Calculated properties

compound & space group & theory & magnetic moment [Bohr magnetons per atom] \\
\hline
Ag1 Te8 V4 & F-43m, No. 216 & DFT-HSE06 & 0.5 \\